gas-phase dissociative ionization e⁻ + ZrF4(NHMe2) → ZrF4⁺ + HNMe2 + 2 e⁻
functional: B2GP-PLYP-D3(BJ)//ωB97X-D3(BJ)
remark: not checked against measurements
thermochemical threshold energy at 0 K: 15.24 eV

gas-phase dissociative ionization e⁻ + CH2FCHF → CHF=CHF + H⁺ + 2 e⁻, parent molecule: 1,2-difluoroethyl radical
functional: PBE0-D3(BJ)//ωB97X-D3(BJ)
remark: not checked against measurements
thermochemical threshold energy at 0 K: 15.33 eV

gas-phase dissociative electron attachment e⁻ + AlMe2(NHtBu) → AlMe2⁻ + NHtBu
functional: ωB97M-V//ωB97X-D3(BJ)
remark: not checked against measurements
thermochemical threshold energy at 0 K: 3.54 eV

gas-phase ion-pair formation e⁻ + BCl2(Me-amd) → BCl2⁺ + Me-amd⁻ + e⁻, Me-amd: N,N'-dimethylacetamidinato
functional: ωB97M-V//ωB97X-D3(BJ)
remark: not checked against measurements
thermochemical threshold energy at 0 K: 10.93 eV

H-atom loss on electron ionization of gaseous GeH$_3$(SH) (products: GeH$_2$(SH)⁺ + H + 2 e⁻)
functional: ωB97M-V//ωB97X-D3(BJ)
remark: not checked against measurements
thermochemical threshold energy at 0 K: 10.73 eV

the gas-phase dissociative electron attachment e⁻ + NbOF2 → NbOF⁻ + F
functional: r²SCAN-D4//ωB97X-D3(BJ)
remark: not checked against measurements; a ground state's spin is unsure
thermochemical threshold energy at 0 K: 5.01 eV

reaction TiFCl(g) + e⁻ → TiCl⁻(g) + F(g)
functional: CCSD(T)//ωB97X-D3(BJ)
remark: not checked against measurements
thermochemical threshold energy at 0 K: 5.26 eV

gas-phase dissociative electron attachment e⁻ + PtMe3(OH) → PtMe2(OH)⁻ + CH3
functional: CCSD(T)//ωB97X-D3(BJ)
remark: not checked against measurements
thermochemical threshold energy at 0 K: -0.20 eV

reaction RhClBr$_2$(g) + e⁻ → RhBr$_2$(g) + Cl⁻(g)
functional: r²SCAN-D4//ωB97X-D3(BJ)
remark: not checked against measurements; a ground state's spin is unsure
thermochemical threshold energy at 0 K: -1.15 eV

gas-phase ion-pair dissociation e⁻ + MoO$_2$Cl$_2$ → MoO$_2$Cl⁺ + Cl⁻ + e⁻
functional: PBE0-D3(BJ)//ωB97X-D3(BJ)
remark: not checked against measurements
thermochemical threshold energy at 0 K: 10.04 eV

gas-phase dissociative ionization e⁻ + Fe(CO)4(SMe2) → Fe(CO)4 + Me2S⁺ + 2 e⁻
functional: r²SCAN-D4//ωB97X-D3(BJ)
remark: not checked against measurements; the double hybrid and the other functionals disagree; a ground state's spin is unsure
thermochemical threshold energy at 0 K: 9.81 eV

electron ionization of gaseous ReO$_2$(OH) with neutral loss of ReO$_2$ to leave OH⁺ and 2 free electrons
functional: PBE0-D3(BJ)//ωB97X-D3(BJ)
remark: not checked against measurements
thermochemical threshold energy at 0 K: 18.01 eV